orthorhombic Ca$_{3}$MnN$_{3}$ (Cmcm) by GW (G0W0 from r²SCAN) -> theoretical VBM–CBM gap 1.12 eV